Calculated properties

## clean RuAl(110) surface, ordered monolayer of the thiol C7H8S (R-SH → RS* + ½ H2, R = benzyl), molecular coverage 3.19 nm⁻², 2 per periodic cell
rev-vdW-DF2 results
remark: not checked against measurements; r2SCAN+rVV10's magnetism here may be an artefact
Φ_bare: 4.95 eV

## bare Ni(111), ordered monolayer of the thiol C6H6S (R-SH → RS* + ½ H2, R = phenyl), 3.85 molecules per nm², 2 per cell
optB88-vdW on rev-vdW-DF2 geometries results
remark: not checked against measurements; noisy by about 0.05 eV
Φ_bare: 5.39 eV

## clean Ir(111) single-crystal surface, ordered monolayer of the carboxylic acid C13H10O2 (R-COOH → RCOO* + ½ H2, R = biphenyl-4-yl), molecular coverage 3.93 nm⁻², 2 per periodic cell
rev-vdW-DF2 results
remark: not checked against measurements
Φ_bare: 5.80 eV

## clean Cu(100) single-crystal surface, ordered monolayer of the thiol C6H5F9S (R-SH → RS* + ½ H2, R = 1H,1H,2H,2H-perfluorohexyl), molecular coverage 2.63 nm⁻², 1 per periodic cell
rev-vdW-DF2 results
remark: not checked against measurements
Φ_bare: 4.81 eV

## bare Rh(111), ordered monolayer of the phosphonic acid C6H2F5O3P (R-PO(OH)2 → RPO3H* + ½ H2, R = pentafluorophenyl), 2.68 molecules per nm², 1 per cell
optB88-vdW on rev-vdW-DF2 geometries results
remark: not checked against measurements; noisy by about 0.05 eV
Φ_bare: 5.45 eV

## clean Nb(110) single-crystal surface, ordered monolayer of the carboxylic acid C7H6O2 (R-COOH → RCOO* + ½ H2, R = phenyl), molecular coverage 3.72 nm⁻², 2 per periodic cell
r2SCAN+rVV10 on rev-vdW-DF2 geometries results
remark: not checked against measurements
Φ_bare: 4.67 eV

## clean Ti(0001) single-crystal surface, ordered monolayer of the amine C6H7N (R-NH2 → RNH2*, R = phenyl), molecular coverage 3.37 nm⁻², 1 per periodic cell
optB88-vdW on rev-vdW-DF2 geometries results
remark: not checked against measurements; r2SCAN+rVV10's magnetism here may be an artefact; noisy by about 0.05 eV
Φ_bare: 4.58 eV

## clean RuO₂(110) surface, ordered monolayer of the phosphonic acid C18H39O3P (R-PO(OH)2 → RPO3H* + H*, R = octadecyl, H* on a surface anion), molecular coverage 2.55 nm⁻², 1 per periodic cell
optB88-vdW on rev-vdW-DF2 geometries results
remark: not checked against measurements; r2SCAN+rVV10's magnetism here may be an artefact; noisy by about 0.05 eV
Φ_bare: 5.75 eV

## clean Ta(110) single-crystal surface, ordered monolayer of the thiol C11H24S (R-SH → RS* + ½ H2, R = undecyl), molecular coverage 5.21 nm⁻², 2 per periodic cell
optB88-vdW on rev-vdW-DF2 geometries results
remark: not checked against measurements; noisy by about 0.05 eV
Φ_bare: 4.99 eV

## β-Mo₂N, clean (001) surface, ordered monolayer of the phosphonic acid C18H39O3P (R-PO(OH)2 → RPO3H* + ½ H2, R = octadecyl), molecular coverage 3.69 nm⁻², 2 per periodic cell
BEEF-vdW on rev-vdW-DF2 geometries results
remark: not checked against measurements; r2SCAN+rVV10's magnetism here may be an artefact
Φ_bare: 4.06 eV

## clean Pt(111) single-crystal surface, ordered monolayer of the phosphonic acid C10H6F17O3P (R-PO(OH)2 → RPO3H* + ½ H2, R = 1H,1H,2H,2H-perfluorodecyl), molecular coverage 3.75 nm⁻², 1 per periodic cell
optB88-vdW on rev-vdW-DF2 geometries results
remark: not checked against measurements; noisy by about 0.05 eV
Φ_bare: 6.00 eV

## unpassivated θ-TaN(0001), Ta-terminated, ordered monolayer of the phosphonic acid C12H27O3P (R-PO(OH)2 → RPO3H* + ½ H2, R = dodecyl), molecular coverage 3.84 nm⁻², 2 per periodic cell
optB88-vdW on rev-vdW-DF2 geometries results
remark: not checked against measurements; noisy by about 0.05 eV
Φ_bare: 5.26 eV

## clean Ag(111) single-crystal surface, ordered monolayer of the phosphonic acid C7H9O3P (R-PO(OH)2 → RPO3H* + ½ H2, R = benzyl), molecular coverage 3.97 nm⁻², 2 per periodic cell
optB88-vdW on rev-vdW-DF2 geometries results
remark: not checked against measurements; noisy by about 0.05 eV
Φ_bare: 4.81 eV

## bare Al(111), ordered monolayer of the phosphonic acid C6H2F5O3P (R-PO(OH)2 → RPO3H* + ½ H2, R = pentafluorophenyl), 2.9 molecules per nm², 1 per cell
optB88-vdW on rev-vdW-DF2 geometries results
remark: not checked against measurements; noisy by about 0.05 eV
Φ_bare: 4.20 eV

## bare TiN(100), ordered monolayer of the amine C4H11N (R-NH2 → RNH2*, R = butyl), 4.48 molecules per nm², 2 per cell
optB88-vdW on rev-vdW-DF2 geometries results
remark: not checked against measurements; noisy by about 0.05 eV
Φ_bare: 3.18 eV

## bare Co(0001), ordered monolayer of the thiol C11H22S (R-SH → RS* + ½ H2, R = undec-10-enyl), 3.81 molecules per nm², 1 per cell
optB88-vdW on rev-vdW-DF2 geometries results
remark: not checked against measurements; noisy by about 0.05 eV
Φ_bare: 5.23 eV

## clean tetragonal W₂N(001) with the β-Mo₂N structure, ordered monolayer of the phosphonic acid C12H27O3P (R-PO(OH)2 → RPO3H* + ½ H2, R = dodecyl), molecular coverage 3.64 nm⁻², 2 per periodic cell
BEEF-vdW on rev-vdW-DF2 geometries results
remark: not checked against measurements
Φ_bare: 4.18 eV

## clean Pd(111) single-crystal surface, ordered monolayer of the phosphonic acid C4H11O3P (R-PO(OH)2 → RPO3H* + ½ H2, R = butyl), molecular coverage 3.81 nm⁻², 1 per periodic cell
optB88-vdW on rev-vdW-DF2 geometries results
remark: not checked against measurements; r2SCAN+rVV10's magnetism here may be an artefact; noisy by about 0.05 eV
Φ_bare: 5.59 eV

## clean Au(111) single-crystal surface, ordered monolayer of the carboxylic acid C3H6O2 (R-COOH → RCOO* + ½ H2, R = ethyl), molecular coverage 4.58 nm⁻², 1 per periodic cell
optB88-vdW on rev-vdW-DF2 geometries results
remark: not checked against measurements; noisy by about 0.05 eV; without the herringbone reconstruction
Φ_bare: 5.46 eV